Computed values

compound, space group, system, functional, remark, ²⁹Si A-tensor principal component of least magnitude [MHz], ²⁹Si A-tensor principal component of second-largest magnitude [MHz], largest-magnitude principal value of the ²⁹Si hyperfine tensor [MHz]
diamond cubic silicon, "Fd-3m, no. 227", "Cr–Al defect pair (Cr_i–Al_Si), charge +1, spin 2, about Cs symmetry, nucleus: Si with 4 Si at 2.33 to 2.36 Å, 4.88 Å from the atom with the most spin", HSE06 hybrid DFT, the isotropic part lacks core polarization, -5.48, -5.51, -7.38